Computed values

Re_5 cluster on a 1T-PtSe2 monolayer, most favorable lying-down configuration by r2SCAN+rVV10 (remark: the flat form isn't level) => minimum intra-cluster Re-Re bond length 2.26 Å, shortest adsorbate–Se(surface) distance 2.38 Å, total Bader charge of the cluster 1.35 e, μ_spin(cluster), Hirshfeld 2.1 μ_B, adhesion energy relative to the free cluster frozen in its supported geometry (positive = bound) 6.73 eV
adsorbed rhenium cluster of 3 atoms on clean AlN(10-10), energetically best mounded or standing shape by r2SCAN+rVV10 => minimum intra-cluster Re-Re bond length 2.29 Å, shortest adsorbate–N(surface) distance 2.08 Å, total Bader charge of the cluster -0.30 e, μ_spin(cluster), Hirshfeld 0.8 μ_B, adhesion energy relative to the free cluster frozen in its supported geometry (positive = bound) 7.12 eV
a 2-atom Re cluster on bare rutile TiO2(110), lowest heaped or upright form by r2SCAN+rVV10 (remark: the heaped form may be barely stable, or a saddle; depends on the slab's thickness) => minimum intra-cluster Re-Re bond length 2.14 Å, shortest adsorbate–O(surface) distance 2.06 Å, total Bader charge of the cluster 0.99 e, μ_spin(cluster), Hirshfeld 1.2 μ_B, adhesion energy relative to the free cluster frozen in its supported geometry (positive = bound) 3.96 eV
a 5-atom Re cluster on bare β-Si3N4(0001), lowest flat-lying form by r2SCAN+rVV10 (remark: the surface is metastable, as it has a lower form; the flat form isn't level) => minimum intra-cluster Re-Re bond length 2.24 Å, shortest adsorbate–N(surface) distance 1.98 Å, total Bader charge of the cluster 1.85 e, μ_spin(cluster), Hirshfeld 1.9 μ_B, adhesion energy relative to the free cluster frozen in its supported geometry (positive = bound) 17.81 eV